r2SCAN+SOC run on strontium tetrafluoroberyllate (P2_1/c, no. 14), electron carriers finished: Seebeck coefficient at 900 K (doping 1e+18 per cm³) = -559 μV/K, Seebeck coefficient at 900 K (doping 1e+19 per cm³) = -362 μV/K, Seebeck coefficient at 900 K (doping 1e+20 per cm³) = -176 μV/K